Computed values

WV3SeTe7 [Pm]; r²SCAN+rVV10; calculated density 7.487 g/cm3; average nearest-neighbor distance 2.655 Å; unit cell dimension a 6.346 Å; unit-cell parameter b 3.451 Å; c 13.26 Å; angle between the a and c axes of the conventional cell 90.02 °